r2SCAN with HSE06 band edges gives an As dopant on a Se site in rock-salt magnesium selenide (remark: further charges may be stable) a zero-phonon energy for electron capture at a centre of charge 0 of 1.71 eV, a reorganization energy for electron capture by the q = 0 defect of 0.53 eV, an average vibrational quantum for electron capture by a centre of charge 0 of 34 meV, a lower limit of the Huang-Rhys parameter for electron capture at q = 0 of 15.8, a classical barrier height Eb for radiationless electron capture at defect charge 0 of 0.64 eV and an emission maximum assuming radiative electron capture by a center of charge 0 of 1.17 eV.
r2SCAN gives the AlB2-type holmium diboride(101̄1) surface (B-terminated, with Ho beneath) a γ_surf of 1.91 J/m^2.
r2SCAN predicts that a neutral Ru vacancy in LaYRu2Ga2 (P-3m1) (Ru-rich) (remark: Another defect let the crystal relax to a form that is 5 meV per atom lower, so the crystal may be unstable, though in a metal so small a gain may come from the sampling of k-points) has a formation energy of the unrelaxed defect of 0.61 eV and a ΔM_net of 0.0 Bohr magnetons.
r2SCAN predicts that a dilute Mg impurity in gamma titanium aluminide (remark: it replaces Ti) has a solution energy at the solubility limit of 0.53 eV and a misfit volume ΔV of 3.2 Å³ per solute atom.